DFT results

Formula; Space group; System; Functional; Remark; Axial ¹⁹³Ir hyperfine coupling b (A∥ = a + 2b) [MHz]
alpha-quartz SiO2; P3221; Ir on Si's site, charge 0, spin 3/2, about C1 symmetry, nucleus: Ir with 4 O at 1.84 to 1.86 Å, part of the defect and with the most spin; DD-PBE0 on HSE06 geometries; "transition-metal guests' couplings missed their lab check; the orbital term is left out, and may be large; the isotropic part lacks core polarization"; -2.72